formula	space group	system	method	remark	result
Rb$_{2}$O (rubidium oxide)	-	slab model of the (10$\bar{1}$0) surface, approximately 14 Å thick, with K on the outermost Rb sites	hybrid DFT (HSE06)	-	computed min. direct gap 1.006 eV
rhombohedral perovskite LaNiO$_{3}$(11$\bar{2}$0) surface	-	film 5.4 angstroms in thickness	AM05	-	DOS near E$_{F}$ (about ±0.2 eV) 0.455 states/eV per atom; electron spin polarization in an energy window around E$_{F}$ -37.47 %; largest atomic spin magnetic moment 0.733 μ_B
MgPtSn intermetallic	#216	neutral $\mathrm{Pt_{Sn}}$ center, 24-atom supercell, elemental reference states	DFT (PBEsol)	doubtful	energy of formation 1.43 eV
MgZn$_{4}$O$_{5}$ (magnesium zinc oxide)	#71	(010)-oriented surface, film 8.5 angstroms in thickness	hybrid DFT (HSE06)	-	VBM depth below vacuum 5.84 eV
HfPt3Pd4	C2/m	Mn substituting for Hf, 1 in 4	DFT (PBEsol)	doubtful: it relaxed to a cell whose proportions differ from the given one's by over 8%	DOS near E$_{F}$ (about ±0.4 eV) 0.927 states/eV per atom; electron spin polarization in an energy window around E$_{F}$ 3.85 %; net spin magnetization integrated over the cell 4.82 μ_B; largest atomic spin magnetic moment 3.886 μ_B
Ge$_{3}$Si	#5	$\mathrm{As_{Si}}$ center (next to 3 Ge and 1 Si), on 1 of 6 sublattice sites	hybrid DFT (HSE06)	-	computed maximum gap around the Fermi energy 0.908 eV; computed highest occupied to lowest unoccupied eigenvalue gap 0.000 eV
LaWB$_{4}$ (lanthanum tungsten boride)	#65	-	AM05	-	DOS near E$_{F}$ (about ±0.4 eV) 0.145 states/eV per atom
ScInTe2	-	(10-10) film, about 11 Å thick (on the ordered crystal's own axes)	MS-B86bl	-	DOS near E$_{F}$ (about ±0.2 eV) 0.295 states/eV per atom